Calculated properties

| Compound | System | Method | Remark | Short lattice constant of the pseudocubic cell [Å] | Second-longest pseudocubic lattice parameter [Å] | Long-axis lattice parameter of the pseudocubic cell [Å] |
|---|---|---|---|---|---|---|
| germanium-doped tetragonal-phase Hf0.5Zr0.5O2 (P42/nmc), doping level 6.25% of cation sites | clamped to the polar phase's (111) plane at +2% biaxial strain, in its own lowest orientation, one quasi-random Hf15Zr15Ge2O64 cell | r2SCAN+rVV10 | not checked against measurements; the tetragonal cell is distorted, and is tetragonal only on average | 5.059 | 5.118 | 5.234 |